Computed values

3C-SiC (F-43m), Be on C's site, neutral, 2 unpaired electrons
functional: DFT (r2SCAN)
distance from Be to Si (the nearest Si): 2.02 Å
stretching force constant between Be and Si (the nearest Si): 9.4 eV/Å²
distance from Be to Si (the 2nd to 3rd nearest Si): 2.04 Å
stretching force constant between Be and Si (the 2nd to 3rd nearest Si): 8.6 eV/Å²
distance from Be to Si (the 4th nearest Si): 2.06 Å
stretching force constant between Be and Si (the 4th nearest Si): 8.6 eV/Å²

wurtzite ZnO with Cd on 8.33% of the cation sites, stress-free, one quasi-random Zn44Cd4O48 cell
functional: DFT (LDA)
remark: not checked against measurements
lattice constant a: 3.218 Å
lattice constant c: 5.190 Å

aqueous-phase Ge–H bond breaking induced by OH⁻ in the Ge(SiH3)2F–H cluster representing SiGe, associative attack at 1 molar etchant, with 3 more water molecules included explicitly
functional: LC-ωPBE-D3(BJ)/SMD//B3LYP-D4
remark: this method missed its lab check; in ωB97M-V/SMD it lies below a neighboring minimum, so is no barrier from that side
Gibbs energy of the first transition state relative to the separated reactants (Ge-O forms and 2 H transfers, 25 °C): 32.7 kJ/mol

gas-phase reaction Al(CH3CH(CH2)CH3)2(MeCp) → AlH(CH3CH(CH2)CH3)(MeCp) + CH3C(CH2)CH3
functional: PBE0-D3(BJ)
remark: the same calculation in ωB97M-V missed its lab check
reaction enthalpy at 298 K: 108.6 kJ/mol
reaction entropy at 298 K and 1 bar: 185 J/(mol K)

ScCl3⁺ + PH3 + 2e⁻ channel in electron ionization of gas-phase ScCl3(PH3)
functional: B2GP-PLYP-D3(BJ)//ωB97X-D3(BJ)
remark: not checked against measurements
thermochemical threshold energy at 0 K: 11.98 eV

atomic P adsorbed on Ru/Si-terminated RuSi(110) (CsCl structure), slab area 0.97 × 10⁻¹⁴ cm² per cell
functional: RPBE//rev-vdW-DF2
remark: not checked against measurements
mean formation energy per adsorbate (16.5 per nm², against PH3(g) and H2(g)): 0.01 eV

hydrogenated amorphous silicon carbide (SiC:H) with 42% H (modelled as Si40C44H60), reaction Si-Si + HF → Si-F + H-Si of one molecule with one Si-Si bond, at one 2.49 Å bond picked for a low product, with the attacked Si bonded to 1 H, 2 C and 1 Si, and the leaving Si to 3 C and 1 Si at angles of 98°, 107° and 135° to the bond, in the product
functional: r2SCAN+rVV10
remark: the glass is a bond-switching model
distance from the attacked Si to the leaving Si: 3.90 Å
distance from the attacked Si to the molecule's F: 1.63 Å
distance from the molecule's F to the transferred H: 2.25 Å
distance from the leaving Si to the transferred H: 1.46 Å

hexagonal Ru (ruthenium) (P6_3/mmc), freestanding 0.49-nm-diameter nanowire oriented along the [0001] direction, 6 atoms per unit cell
functional: PBEsol on rescaled r2SCAN geometries
remark: not checked against measurements
excess energy over the bulk crystal (0 K): 2.421 eV/atom
excess energy per nominal surface area (0 K): 3.57 J/m²

Cu (111), bare, reaction Hf(NO3)4 → HfN4O12* (with its ring open) at a full inhibitor layer of acetylacetone (enol) (bound by Hacac → C5H7O2* + ½ H2; 2.7 per nm²), less one molecule per cell,, cell footprint 1.48 nm², gas pressure set to 10 Pa
functional: transition-state theory on r2SCAN+rVV10
remark: not checked against measurements; an upper limit; with estimated vibrations
log10 of the net rate per site in s⁻¹, ignoring competing reactions (150 °C): 4.1
log10 of the net rate per site in s⁻¹, ignoring competing reactions (250 °C): 4.0
log10 of the net rate per site in s⁻¹, ignoring competing reactions (350 °C): 4.0

gas-phase reaction RhF3 + NH3 → RhF2(NH2) + HF
functional: ωB97M-V
remark: not checked against measurements; the saddle lies below the separated products; unsure, as CCSD(T) disagrees; the reactants first form a complex; the barrier from the reactants' complex may be much higher
activation enthalpy at 298 K (one step, from separated reactants): -65.4 kJ/mol
Gibbs energy of activation at 298 K and 1 bar (one step, from separated reactants): -20 kJ/mol
Gibbs energy of activation at 500 K and 1 bar (one step, from separated reactants): 12 kJ/mol
Gibbs energy of activation at 700 K and 1 bar (one step, from separated reactants): 43 kJ/mol
activation entropy at 298 K and 1 bar (one step, from separated reactants): -154 J/(mol K)

gaseous SiH, name: silylidyne radical
functional: r2SCAN-D4//ωB97X-D3(BJ)
adiabatic ionization energy: 8.20 eV

Y/Ta co-substituted HfO2 (monoclinic, P21/c) with cation fractions of 3.12% and 3.12%, respectively, cell and ions relaxed to zero stress, single Hf30YTaO64 SQS cell
functional: HSE06 on r2SCAN+rVV10 geometries
remark: not checked against measurements
highest filled level relative to the polar Pca21 phase's (aligned at the anions): 0.03 eV
lowest empty level relative to the polar Pca21 phase's (aligned at the anions): -0.07 eV

N on O's site in amorphous In-Ga oxide (In:Ga = 3:1), at an O site originally bonded to In at 2.06 Å, In at 2.07 Å, In at 2.10 Å, Fermi level at the conduction band minimum, against ½N2 and ½O2
functional: DFT (r2SCAN)
remark: a learned potential made the glass; not checked against measurements, and a related check on crystals missed; one site in one model
formation energy (charge +1): 5.06 eV

isolated neutral Kr–Cs diatomic system, spin treatment: unrestricted, state: lowest found
functional: scalar-relativistic ωB97M-V
remark: unlike r2SCAN's
net number of unpaired spins (1.1 Å apart): 1

single Au atom on free-standing monolayer 1H-MoSe2 with one Se of the top layer substituted by O
functional: HSE06+rVV10 on r2SCAN+rVV10 geometries
remark: the same calculation in r2SCAN+rVV10 missed its lab check
binding energy (at its deepest site, against the free atom, positive if bound): 0.85 eV
energy relative to the free atom (at the transition state for passing through): 2.22 eV
energy relative to an adatom on the pristine sheet (at its deepest site): 0.03 eV
energy relative to an adatom on the pristine sheet (at the transition state for passing through): 3.10 eV

unsupported (010) nanosheet comprising 2 cationic layers of m-HfO2 (P21/c), adsorbate-free
functional: r2SCAN+rVV10
remark: not checked against measurements; it may have no barrier to the lower form; only metastable
spacing between cation layers 1 and 2 (counted from the surface, mean of both faces): 2.451 Å

an isolated pair of neutral As and Bi atoms, lowest electronic state found, relative to the separate atoms
functional: scalar-relativistic Hartree-Fock
remark: not checked against measurements
interaction energy (0.8 Å apart): 626.4 eV
interaction energy (0.9 Å apart): 386.8 eV
interaction energy (1 Å apart): 242.0 eV

aluminum-doped Hf0.5Zr0.5O2 in the polar Pca2_1 phase, Al on 6.25% of cation sites with compensating V_O on 1.56% of O sites, (001) film with ε_xx = ε_yy = -3% in the film plane, one Hf15Zr15Al2O63 SQS supercell, all polar units switched together via the tetragonal phase
functional: r2SCAN+rVV10
mean travel of the anions relative to the cations: 0.528 Å
effective charge of an anion over its travel: -2.08 e

polar o-phase of Hf0.5Zr0.5O2 (Pca2₁), Hf16Zr16O64 SQS (one configuration), (111) film strained biaxially by -3%, collective polarization reversal with role reversal of polar and spacer layers
functional: DFT-PBEsol
remark: the same calculation in r2SCAN+rVV10 missed its lab check; real films switch at far lower fields
intrinsic coercive field from the path's steepest slope (forward): 12.2 MV/cm
intrinsic coercive field from the path's steepest slope (backward): 12.2 MV/cm

COS on amorphous Al2O3 with 7.2 OH/nm², not dissociated, surface concentration 0.90E14 cm-2
functional: r2SCAN+rVV10
remark: one small patch, and a learned potential made the glass; the surface is metastable, as it has a lower form
deformation energy of the surface: 0.02 eV
deformation energy of the adsorbate: 0.00 eV
interaction energy of the deformed adsorbate and surface: -0.49 eV
nonlocal dispersion term of the adsorption energy: -0.23 eV
zero-point energy change on adsorption: 0.02 eV
highest harmonic wavenumber of the adsorbate: 2105 cm-1

A15 V3Ir (Pm-3n), structure optimized with r2SCAN
functional: r2SCAN with spin–orbit coupling + Boltzmann transport with a constant mean free path
remark: not checked against measurements
transverse orbital magnetoresistance Δρ/ρ (averaged over three axes, with field times mean free path at 100 T nm): 1.1 %
transverse orbital magnetoresistance Δρ/ρ (averaged over three axes, with field times mean free path at 1000 T nm): 42 %
longitudinal orbital magnetoresistance Δρ/ρ (averaged over three axes, with field times mean free path at 100 T nm): 0.15 %
longitudinal orbital magnetoresistance Δρ/ρ (averaged over three axes, with field times mean free path at 1000 T nm): 3.3 %

an isolated pair of neutral He and Co atoms, lowest electronic state found, head-on collision, by centre-of-mass energy
functional: scalar-relativistic PBE0
remark: not checked against measurements
distance of closest approach (at 1000 eV): 0.2203 Å
distance of closest approach (at 3000 eV): 0.1198 Å

the gas-phase reaction As(OiPr)3 → AsH(OiPr)2 + Me2CO
functional: CCSD(T)//PBE0-D3(BJ)
remark: not checked against measurements
activation enthalpy at 298 K (one step): 208.0 kJ/mol

amorphous Ga2O3 (a-Ga2O3), O atom (bonded to 3 Ga; 3.25 Å from the defect) at interstitial H (charge -1; as a hydroxyl; nearest metals Ga at 2.4 Å, Ga at 2.4 Å, Ga at 2.5 Å, Ga at 2.8 Å and Ga at 3.2 Å)
functional: HSE06 on r2SCAN geometries
remark: such values missed their lab check; a learned potential made the glass; metals trap two of the electrons, and in HSE06 such forms are almost never as stable as charge +1; includes a lasting rearrangement of the glass
quadrupole coupling C_Q of ¹⁷O: 6.58 MHz